First-principles data

r2SCAN meta-GGA gives Ti$_3$VSe$_6$ (R$\bar{3}$, No. 148) a titanium 3d occupation number per atom of 2.7, an occupied Ti 3d band center relative to the Fermi level of -2.81 eV, a vanadium 3d occupation number per atom of 3.8, an occupied V 3d band center relative to the Fermi level of -1.73 eV, a selenium 4p occupation number per atom of 4.6 and an occupied Se 4p band center relative to the Fermi level of -3.67 eV.